Calculated properties

hexagonal GaN, F–Ge complex (F_N–Ge_Ga), M_tot = 1 μ_B at q = +2, M_tot = 0 μ_B at q = +1 by hybrid DFT (HSE06) (remark: one charge is never the lowest (negative U); the pair isn't bound at some charges; from an extrapolated curve; such barriers missed their lab check, and real ones can be far lower) → classical capture barrier from the configuration-coordinate curves (electron capture at charge +2) 0.21 eV
monoclinic HfO2 in P21/c, #14, Sc–vacancy complex (Sc_Hf–V_O), O site type: 4 × Hf at mean 2.20 Å, spin polarization 0 μB at q = -1 and 1 μB at q = -2 by DD-r2SCAN (remark: the pair isn't bound at some charges; from an extrapolated curve; such barriers missed their lab check, and real ones can be far lower) → classical capture barrier from the configuration-coordinate curves (electron capture at charge -1) 0.02 eV, Marcus capture barrier (electron capture at charge -1) 0.02 eV
ZrHfO4 in Pc, #7, Y–vacancy complex (Y_Zr–V_O), on the O sublattice with 1 Hf and 2 Zr neighbours, average bond length 2.11 Å, total magnetization 1 μB for q = +2 and 0 μB for q = +1 by hybrid DFT (HSE06) (remark: the host also self-traps holes; such barriers missed their lab check, and real ones can be far lower) → classical capture barrier from the configuration-coordinate curves (hole capture at charge +1) 0.11 eV
β-Ga2O3 in C2/m, Os on Ga's site, on the Ga site with 6 O neighbours at a mean 2.00 Å, net spin 3 μB at charge +2 and 2 μB at charge +1 by DFT (r2SCAN) (remark: from an extrapolated curve; such barriers missed their lab check, and real ones can be far lower) → classical capture barrier from the configuration-coordinate curves (electron capture at charge +2) 0.30 eV
c-Si, Ge–N complex (Ge_Si–N_i), net magnetization 1 μB (q = 0), 0 μB (q = -1), metastable geometry for q = -1 by hybrid DFT (HSE06) (remark: such barriers missed their lab check, and real ones can be far lower) → classical capture barrier from the configuration-coordinate curves (electron capture at charge 0) 0.01 eV, Marcus capture barrier (electron capture at charge 0) 0.01 eV, Marcus capture barrier (hole capture at charge -1) 0.87 eV
A-La2O3, substitutional Sn impurity at the La site (Sn_La), M_tot = 1 μ_B at q = -2, M_tot = 0 μ_B at q = -3 by hybrid DFT (HSE06) (remark: one charge is never the lowest (negative U); the same atoms are lower as another defect; such barriers missed their lab check, and real ones can be far lower) → classical capture barrier from the configuration-coordinate curves (electron capture at charge -2) 0.00 eV, Marcus capture barrier (electron capture at charge -2) 0.00 eV
4H-SiC, substitutional Ru impurity at the Si site (Ru_Si), at a hexagonal (h) Si lattice site, total spin moment 0 μB in the 0 charge state and 1 μB in the -1 charge state by DD-r2SCAN (remark: such barriers missed their lab check, and real ones can be far lower) → classical capture barrier from the configuration-coordinate curves (electron capture at charge 0) 0.11 eV, Marcus capture barrier (electron capture at charge 0) 0.10 eV
zinc-blende GaAs in F-43m, interstitial W, net spin 3 μB at charge +3 and 2 μB at charge +2 by DD-r2SCAN (remark: from an extrapolated curve; such barriers missed their lab check, and real ones can be far lower) → classical capture barrier from the configuration-coordinate curves (electron capture at charge +3) 1.68 eV
bixbyite In2O3, N–vacancy complex (N_O–V_O), net magnetization 1 μB (q = +2), 0 μB (q = +1), metastable geometry for q = +2 by HISS (remark: one charge is never the lowest (negative U); such barriers missed their lab check, and real ones can be far lower) → classical capture barrier from the configuration-coordinate curves (electron capture at charge +2) 0.12 eV, Marcus capture barrier (electron capture at charge +2) 0.14 eV
low quartz (SiO2), Ge–vacancy complex (Ge_Si–V_O), M_tot = 1 μ_B at q = -1, M_tot = 0 μ_B at q = -2 by DD-r2SCAN (remark: the same atoms are lower as another defect; such barriers missed their lab check, and real ones can be far lower) → classical capture barrier from the configuration-coordinate curves (electron capture at charge -1) 0.03 eV, Marcus capture barrier (electron capture at charge -1) 0.02 eV
alpha-Al2O3 in R-3c, #167, C–H complex (C_O–H_i), net magnetization 1 μB (q = +2), 0 μB (q = +1), metastable geometry for q = +2 by HISS (remark: one charge is never the lowest (negative U); such barriers missed their lab check, and real ones can be far lower) → classical capture barrier from the configuration-coordinate curves (hole capture at charge +1) 0.09 eV, Marcus capture barrier (hole capture at charge +1) 0.04 eV
zinc-blende GaP in F-43m, #216, substitutional As impurity at the Ga site (As_Ga), M_tot = 1 μ_B at q = +1, M_tot = 0 μ_B at q = 0 by DFT (r2SCAN) (remark: from an extrapolated curve; such barriers missed their lab check, and real ones can be far lower) → classical capture barrier from the configuration-coordinate curves (electron capture at charge +1) 1.12 eV